First-principles data

BaHfPdS3 (Cmcm); DFT (r2SCAN); mean atomic volume: 21.5 Å³ per atom
Ag3AsGe2Yb3 (P-62m); DFT (r2SCAN); mean atomic volume: 20.7 Å³ per atom
BeGaF5 (C2/c); r2SCAN+rVV10; mean atomic volume: 11.7 Å³ per atom
KCu2GaS3 (Ama2); DFT (r2SCAN); mean atomic volume: 20.4 Å³ per atom
B4CaHgO8 (P-1); DFT (r2SCAN); mean atomic volume: 11.6 Å³ per atom
AlCl6Hg2Li (P1); DFT-PBEsol; mean atomic volume: 26.8 Å³ per atom
ZnC2N4H2 (Pnnm); r2SCAN+rVV10; mean atomic volume: 10.3 Å³ per atom
CoKO4Ti (C2); r2SCAN+rVV10; mean atomic volume: 12.8 Å³ per atom